Simulation summary

- Si(001)-2×1 with all other surface sites capped by H, gain peak (mostly the scissor of NH2 bonded to Ge) in the infrared difference spectrum (after less before, reacting groups only, field normal to the surface, 20 cm-1 line width) of the step NH3(g) → NH2* + H* (at the two atoms of one dimer (bare Ge and bare Ge)), A_cell = 2.4 nm²: r²SCAN+rVV10 (remark: not checked against measurements; the product may have lower forms) infrared intensity gained (per cell, as that of one line of the same height) 2.4 km/mol
- β-Si3N4(0001) with 6.0 NH2 and 6.0 NH per nm², gain peak (mostly the rock of NH2 bonded to N) in the infrared difference spectrum (after less before, reacting groups only, field normal to the surface, 20 cm-1 line width) of the step N-MoF5* + N2H4 → N-MoF4(NHNH2)* + HF (earlier: MoF6 binds at N-H and loses F as HF; one surface proton had also moved), 1.5 nm² cell: r²SCAN+rVV10 (remark: not checked against measurements; the product may have lower forms) infrared intensity gained (per cell, as that of one line of the same height) 28 km/mol
- a-Al2O3 (7.2 OH/nm²), gain peak (mostly the O-H stretch of OH bonded to Al and Hf) in the infrared difference spectrum (after less before, reacting groups only, field normal to the surface, 20 cm-1 line width) of the step O-H* + HfCl4 → O-HfCl3* + HCl, A_cell = 1.1 nm²: r²SCAN+rVV10 (remark: not checked against measurements; one small patch, and a learned potential made the glass; other bonds also changed, which the equation doesn't show; the product may have lower forms) infrared intensity gained (per cell, as that of one line of the same height) 31 km/mol